{"formula": "SbO(PO4)", "sg": "C2/c, No. 15", "xc": "r²SCAN", "elastic constant C44 [GPa]": 28.2, "elastic constant C55 [GPa]": 112, "elastic constant C66 [GPa]": 51.2, "elastic constant C15 [GPa]": 30.0, "elastic constant C25 [GPa]": 31.9, "elastic constant C35 [GPa]": -28.5}
{"formula": "Mg3Ag2Al", "sg": "P4/mmm, No. 123", "xc": "r²SCAN", "elastic constant C11 [GPa]": 75.6, "elastic constant C12 [GPa]": 61.5, "elastic constant C13 [GPa]": 61.6, "elastic constant C33 [GPa]": 67.3, "elastic constant C44 [GPa]": 58.5, "elastic constant C66 [GPa]": 49.5}
{"formula": "ScMgPd2Ga2", "sg": "P-3m1, No. 164", "xc": "r²SCAN", "elastic constant C11 [GPa]": 207, "elastic constant C12 [GPa]": 113, "elastic constant C13 [GPa]": 62.3, "elastic constant C33 [GPa]": 120, "elastic constant C44 [GPa]": 32.4, "elastic constant C14 [GPa]": 9.2}
{"formula": "Zn2MoO4(SeO3)", "sg": "P21, No. 4", "xc": "r²SCAN", "elastic constant C46 [GPa]": 0.4}